DFT results

DFT (LDA) run on wurtzite AlN doped with 8.33% B on the cation sites, (0001) film at +1% biaxial strain, one quasi-random Al44B4N48 cell, single domain (remark: not checked against measurements) finished: elastic constant C11 = 394 GPa, elastic constant C12 = 133 GPa, elastic constant C13 = 117 GPa, elastic constant C33 = 355 GPa, elastic constant C44 = 125 GPa